First-principles data

At the DFT (r2SCAN) level, Co₂LaSiC (Cmcm, #63) shows a worst-axis resistivity scaling figure of merit ρ_0 × λ of 53.3 ×10⁻¹⁶ Ω m². At the DFT (r2SCAN) level, Ga₂Au₄Zr (R3̄m, #166) shows a width of the hyperbolic frequency range of 0.00 eV and an average interband ε₂ between 800 and 2500 nm of 43.